DFT results

Crystal; Case; Method; Remark; Result
Ir(111) with adsorbed cyclo-CH(CH3)CH2CH2CH2CH2; -; RPBE//rev-vdW-DF2; the same calculation in rev-vdW-DF2 missed its lab check; "Ead (negative = bound) 0.41 eV; reaction energy of formation from gaseous CH4 and gaseous H2 5.26 eV"
Mo(C6H6)2 on the hydroxylated (0001) face of alpha-phase Al2O3 bearing 15.3 bridging OH nm⁻²; molecular adsorbate, areal density 0.73 nm⁻²; HSE06-D3//r²SCAN+rVV10; not checked against measurements; energy of adsorption, negative when adsorption is favorable -0.96 eV